Computed values

r2SCAN meta-GGA gives Y2NiPt3Al2 (space group #156) a lightness (L*) of 77, a CIE a* of 3, a b* value of 7 and a metric chroma C*_ab of 8.